DFT results

tetragonal CoIrAg [I4mm, #107], constrained to the CoNiAg lattice | HSE06 | magnetic moment 1.00 μB per atom
HgGa2SeTe3 [P1] | optPBE-vdW | hole mass (harmonic mean over directions) 0.177 m_e